DFT results

With HISS, we obtain for In on Hf's site near the interface of amorphous HfO2 on amorphous InGaZnO4 (5.7 Å into the amorphous HfO2 from interface 1, at a site bonded to 7 O) (remark: one site in one model; involves a charge at which the stack's own anions bond to each other; not converged with the cell's size; the same calculation in HSE06 missed its lab check) an effective correlation energy U_eff at charge state 0 of -1.40 eV.

With r2SCAN+rVV10, we obtain for a supported Ru_6 cluster on θ-TaN(0001) terminated by a complete NH layer at the next N positions (most stable configuration found, no reaction with the surface) (remark: this method missed its lab check; the intact adatom is only metastable; rests on an intact structure that is metastable against reacting with the surface; the program warned about an electronic state; the slab's magnetism may be an artefact; an idealized termination) an Eb = [n E_adatom/slab − E_cluster/slab − (n − 1) E_slab]/n of 1.32 eV.

With optB88-vdW on rev-vdW-DF2 geometries, we obtain for an ordered monolayer of the sulfonic acid C8H18O3S (R-SO3H → RSO3* + H*, R = octyl, H* on a surface anion) on uncoated wurtzite-phase ZnO (10-10) (2-molecule cell, 3.98 molecules/nm²) (remark: not checked against measurements) a ΔE_rxn per molecule (vs uncoated surface + gas, negative if favourable) of -3.53 eV.

With r2SCAN on HSE06 geometries, we obtain for the In–Mg complex (InGa–MgGa) in β-gallium oxide (charge 0, spin 1/2, on the Ga site with 6 O at a mean 2.00 Å and the Ga site with 6 O at a mean 2.00 Å, about C1 symmetry, nucleus: O with 2 Ga at 1.80 to 1.82 Å and 1 Mg at 1.97 Å, 2.87 Å from the atom with the most spin) (remark: in a test radical the isotropic part was over 25% off the all-electron value) an isotropic part of the ¹⁷O hyperfine tensor of -9.10 MHz and an anisotropic part b of the ¹⁷O hyperfine interaction (A∥ = a_iso + 2b) of -10.2 MHz.

Calculations on Fe at the Hf position (FeHf) in hafnon (hafnium silicate) (charge 0, spin 3, about C1 symmetry, nucleus: O with 1 Si at 1.64 Å, 1 Fe at 2.11 Å and 1 Hf at 2.24 Å, 2.11 Å from the atom with the most spin) with HSE06 (remark: the ground state is unsure) yield an isotropic part of the ¹⁷O hyperfine tensor of -11.4 MHz, an anisotropic part b of the ¹⁷O hyperfine interaction (A∥ = a_iso + 2b) of -1.36 MHz, an eQV_zz/h at the ¹⁷O nucleus of 4.07 MHz, an asymmetry parameter η of 0.67, a spin-up minus spin-down electron count in the atom's Voronoi cell of 0.090 electrons and a site-projected net spin of s character (PAW sphere) of 0.008 electrons.

With LAK on r2SCAN geometries, we obtain for an In atom (bonded to 6 O at 2.05 to 2.46 Å) in In₂O₃ in the amorphous state (melt-quench model no. 7, without defects) (remark: such values missed their lab check, which had only other elements; a learned potential made the glass; the sign means little, as η is near 1) a quadrupole coupling constant C_Q of ¹¹⁵In of 113 MHz.

With HSE06, we obtain for the Ca–Ti complex (CaAl–TiAl) in aluminum nitride (charge +1, spin 1/2, about C1 symmetry, nucleus: N with 4 Al at 1.85 to 1.90 Å, 2.79 Å from the atom with the most spin) a principal component of A(¹⁴N) with the smallest absolute value of 0.31 MHz, an intermediate-magnitude principal value of the ¹⁴N hyperfine tensor of 0.33 MHz, a ¹⁴N hyperfine A-tensor eigenvalue with the largest absolute value of 9.46 MHz and a core-polarization correction to the ¹⁴N Fermi-contact hyperfine coupling of -2.88 MHz.

Calculations on the etch step (*N)SiCl3 + HCl(g) → *NH + SiCl4(g) (HCl breaking the last Si-N back bond; once the site has reacted with 2 HCl) on β-Si₃N₄(0001) at surface densities of 6.0 Cl nm⁻² and 6.0 NH nm⁻² (lateral cell size: 1.50 nm²) with r2SCAN+rVV10 (remark: includes the strain of a crowded layer; one edge is a state of the slab's back) yield an E_LUMO − E_vac of the slab (after the step, any gaseous product desorbed) of -1.65 eV.